| formula | symmetry | system | theory | remark | result |
|---|---|---|---|---|---|
| α-cristobalite SiO₂(101) with 4.9 single Si-OH groups per nm² | - | reaction O-VOCl2* + H2O → O-VCl2(OH)2* (addition across a double bond; following O-H* + VOCl3 → O-VOCl2* + HCl; the grafted V is bonded to one O of the surface), surface cell area 1.63 nm² | r²SCAN+rVV10 | not checked against measurements | adsorption energy before reaction (negative if bound) -0.75 eV; reaction energy (from the separated reactants to the product) 0.29 eV; reaction energy (from the separated reactants to the product, at the best site found) 0.08 eV |
| a shorted capacitor of tetragonal (P4mm) PbZr0.5Ti0.5O3 (001) between Ir(001) electrodes | - | 17 cation planes thick, ending in (Zr,Ti)O2, ordered alloy, fcc Ir strained to fit the film, abrupt single-domain model, planes counted from the interface that the polarization points away from | r²SCAN+rVV10 | not checked against measurements | mean cation Bader charge in cation plane 1 2.36 e; mean cation Bader charge in cation plane 2 1.41 e; mean cation Bader charge in cation plane 3 2.46 e; mean cation Bader charge in cation plane 4 1.40 e; mean cation Bader charge in cation plane 5 2.46 e; mean cation Bader charge in cation plane 6 1.40 e |
| surface reaction MoF₆* + SiH₃* ⟶ MoF₅* + SiH₃F* on the Si-terminated Mo₅Si₃(110) slab | - | - | optB88-vdW//rev-vdW-DF2 | this method puts whole depositions too far uphill | reaction energy (each species adsorbed separately) -1.16 eV |
| 1.4×10²¹ cm⁻³ C-doped GaAlAs₂ (P-4m2 host, As-site dopant fraction 6.25%) | - | ordered alloy, neutral dopants in a periodic supercell, undoped r2SCAN lattice parameters, without SOC | TASK on r²SCAN geometries | not checked against measurements | Fermi level below the valence band edge (undoped host with as many holes in jellium) 0.294 eV |
| Sc in place of one Ta atom 4.2 Å below the Si-terminated TaSi2(10-12) surface | - | - | rev-vdW-DF2 | - | height of Sc above the clean surface's top atoms -4.14 Å; displacement of Sc from the lattice site 0.02 Å; distance from Sc to the nearest Si 2.62 Å; distance from Sc to the nearest Ta 3.19 Å; Bader charge of Sc 1.25 e; largest displacement of a host atom 0.05 Å |
| (10-10) surface of GaN with one NH₂ group on each outermost gallium atom and one hydrogen atom on each outermost nitrogen atom | - | reaction N-GaMe2* + N → N-GaMe(CH2)* + NH (hydrogen abstraction by a radical; following N-H* + GaMe3 → N-GaMe2* + CH4; the grafted Ga is bonded to one N and one NH2 of the surface), 0.99 nm² surface cell | HSE06-D3(BJ)//r²SCAN+rVV10 | not checked against measurements; no other adsorption site was searched | adsorption energy before reaction (negative if bound) -0.07 eV |
| InGaZnO4 | P2/m | Rh on Ga's site, Ga and Zn ordered in rows, charge -1, spin 1/2, about Cs symmetry, nucleus: Ga with 5 O at 1.87 to 2.15 Å, 5.51 Å from the atom with the most spin | PBEsol on HSE06 geometries | - | quadrupole coupling eQVzz/h of ⁶⁹Ga 6.54 MHz; net spin on the atom (in its Voronoi cell) 0.001 electrons |
| clean MgO(100) surface | - | ordered monolayer of the thiol C4H10S (R-SH → RS* + H*, R = butyl, H* on a surface anion), packing density 3.79 molecules/nm², 1 per supercell | rev-vdW-DF2 | this kind of calculation missed its lab check; protons moved, so the layer isn't quite the equation's product | monolayer thickness (from the uncoated surface's top atom to the molecules', not counting H) 6.3 Å |
| a single Na adatom on Si(111), with one H on each top Si atom | - | - | HSE06+D3(BJ)//r²SCAN+rVV10 | the same calculation in r2SCAN+rVV10 missed its lab check on metal adatoms; the program warned about an electronic state | adsorption energy from the free atom (negative if bound) -0.925 eV |
| PtSi | Pnma, no. 62 | free-standing [001] nanowire (d = 0.95 nm), 28 atoms/cell, cell formula Pt₁₄Si₁₄, 300 K, I ∥ wire axis | r²SCAN | not checked against measurements; partly reconstructed from the ideal cut | ballistic conductance (Fermi level shifted by -0.2 eV) 1.72 G₀; ballistic conductance (Fermi level shifted by -0.1 eV) 1.27 G₀; ballistic conductance (Fermi level shifted by +0.1 eV) 2.88 G₀; ballistic conductance (Fermi level shifted by +0.2 eV) 1.76 G₀ |
| polar orthorhombic ZrO₂ (space group Pca2_1) with 12.5% of the cations replaced by La and 6.25% by Mo | - | 0 GPa, one Zr₂₆La₄Mo₂O₆₄ quasirandom supercell, spatially uniform +P to −P switching, cross-plane oxygen motion through Pbcm | r²SCAN+rVV10 | not checked against measurements | switching barrier 144.1 meV per formula unit; energy of the reversed state relative to the start, with the dopants left in place 0.7 meV per formula unit; spontaneous polarization (half the charge switched along c) 74.8 μC/cm² |
| RhF₆* → RhF₅* + F* elementary reaction on Si-terminated MnP-type RhSi ((011) facet, axes b < a < c) with an Cl precoverage of 7.6 per nm² | - | 1.58 nm² surface supercell | harmonic transition-state theory on RPBE//rev-vdW-DF2 | the layer rearranges into a higher form than its reference, and a lower one may exist; an adsorbed state may be short-lived; it may split as it lands; may be too fast, as any rise to the separated fragments isn't counted | log10 of the forward rate constant in s⁻¹ (200 °C) 9.3; log10 of the forward rate constant in s⁻¹ (300 °C) 9.9; log10 of the forward rate constant in s⁻¹ (400 °C) 10.4 |